First-principles data

substitutional C on the O site in freestanding SnO monolayer
functional: dielectric-dependent range-separated hybrid r2SCAN
remark: such values missed their lab check
transition level above valence band (0/-1): 2.50 eV
transition level below conduction band (0/-1): 3.12 eV
transition level relative to the vacuum level (0/-1): -4.55 eV
transition level above valence band (-1/-2): 3.85 eV
transition level below conduction band (-1/-2): 1.77 eV
transition level relative to the vacuum level (-1/-2): -3.20 eV